DFT results

hybrid DFT (HSE06) predicts that As_N in beta-Si₃N₄ (-3 charge state, spin-1/2, at the N site with 3 Si neighbors at an average distance of 1.74 Å, near-C1 symmetry) (remark: this charge is never the stable one) has a sum of As atomic spin populations of 0.24 electrons, a sum of N atomic spin populations of 0.26 electrons and a sum of Si atomic spin populations of 0.49 electrons.
r2SCAN on PBEsol geometries gives a random distribution of H on the C sublattice of hexagonal tungsten carbide WC (P6̄m2, No. 187) (concentration 24% on the carbon sublattice, 11.8 per 100 sites overall) (remark: not fully relaxed) a density of states at the Fermi level of 0.32 states/(eV atom).
r2SCAN+rVV10//rev-vdW-DF2 predicts that SiH₂I₂ adsorbed on the Mo(111) surface (remark: the same calculation in rev-vdW-DF2 missed its lab check on binding energies; some starts fell apart, so it may be short-lived) has a harmonic ΔG_ads at 200 °C, 10 Pa of -0.17 eV, a harmonic ΔG_ads at 300 °C, 10 Pa of 0.08 eV and a harmonic ΔG_ads at 400 °C, 10 Pa of 0.33 eV.
hybrid DFT (HSE06) predicts that Au on Si's site in 3C-SiC (F-43m) (neutral, 3 unpaired electrons) (remark: from a small supercell, whose images affect the defect strongly) has an Au-C bond length (4 nearest C atoms) of 2.11 Å and a stretching force constant between gold and each of its 4 nearest carbon atoms of 6.8 eV/Å².
HISS gives a near-interface Ga dangling bond with three N back-bonds at Si₃N₄ on both polar faces of Al₀.₂₅Ga₀.₇₅N (0.6 Å into the Al0.25Ga0.75N from interface 1, the metal face, (0001), of Al0.25Ga0.75N against Si3N4, total charge 0, reaction: Ga• + H2 → Ga-H + H) (remark: one path at one site in one model; the released atom ends up bonded, not free; an end point may not be fully relaxed; more than one step, with one saddle converged; not checked against measurements) a barrier height for the reverse reaction of 0.14 eV.
HSE06 on r2SCAN+rVV10 geometries gives P42/nmc-phase Hf₀.₅Zr₀.₅O₂ whose cation sites are 9.38% Ba and whose O sites are 4.69% vacant, the vacancies compensating the dopant (unstressed, disorder represented by a single Zr₁₅Hf₁₄Ba₃O₆₁ quasirandom cell) (remark: not checked against measurements; a more distorted form of the stress-free polar phase is lower; the tetragonal cell is distorted, and is tetragonal only on average) a highest occupied electronic level measured from that of the polar Pca2_1 structure, with energies lined up at the anions of -0.14 eV and a ΔE_CBM vs polar Pca21 phase (anion alignment) of 0.23 eV.
r2SCAN+rVV10 gives wurtzite AlN with Li on 2.08% of the cation sites and Si on 4.17% of the cation sites (stress-free, one quasi-random Al45Si2LiN48 cell) a volumetric mass density of 3.265 g/cm3, an effective polar phonon wavenumber perpendicular to c of 675 1/cm and an effective frequency of polar phonons polarized along c of 617 1/cm.
optB86b-vdW on r2SCAN geometries gives Co_Si in orthorhombic nickel silicide NiSi (Pnma, No. 62) (remark: not checked against measurements) a dissolution energy of Co with elemental bulk Co and Si as reference states of 1.81 eV.